Simulation summary

Task: estimate the DFT-PBEsol result for the (001) surface of SrYAgSe3 (P21/m) (8.9 Å film).
Answer: ionization energy 5.12 eV

Q: What does r2SCAN+D3(BJ) give for the (100) facet of As1 Au1 O4 (No. 82) (film thickness 9.0 Å)?
A: The ionization energy is 8.26 eV.

Task: estimate the HISS result for the (100) surface of GaB2P3 (Imm2) (10.1 Å film).
Answer: ionization energy 6.22 eV

Task: estimate the DFT-HSE06 result for the (100) surface of SrNbNO2 (I4cm) (11.1 Å film).
Answer: ionization energy 5.71 eV

Task: estimate the DFT-r2SCAN result for a (11-20) film of NaAcTe2 (about 9 Å thick ({110} on the underlying cubic axes), with Sb for the outermost Ac).
Answer: ionization energy 5.25 eV

Task: estimate the TM result for a freestanding sheet of ordered SnS$_{1.5}$Te$_{0.5}$.
Answer: ionization energy 6.03 eV

Task: estimate the DFT-r2SCAN result for the (001) facet of H1 K1 O3 Se1 (No. 2) (film thickness 11.7 Å).
Answer: ionization energy 5.70 eV

Task: estimate the optPBE-vdW result for a freestanding sheet of Ga1 In5 S3 Se3 (No. 8) (1 ML).
Answer: ionization energy 6.23 eV

Q: What does r2SCAN+D3(BJ)-ATM give for a freestanding sheet of Hf1 S2 Se2 Zr1 (No. 11) (1 ML)?
A: The ionization energy is 6.23 eV.

Task: estimate the DFT-PBEsol result for the (010) facet of O3 Si1 Zn1 (No. 30) (film thickness 14.4 Å).
Answer: ionization energy 6.81 eV

Task: estimate the DFT-HSE06 result for the (110) facet of Rb1 S1 Tl1 (No. 12) (film thickness 16.8 Å).
Answer: ionization energy 3.98 eV

Q: What does HLE16 give for a film, in (10$\bar{1}$0) orientation, of As2 Li3 Y1 (≈11-Å-thick layer with the outermost Li substituted by Ag, indices in the ordered crystal's lattice basis)?
A: The ionization energy is 5.39 eV.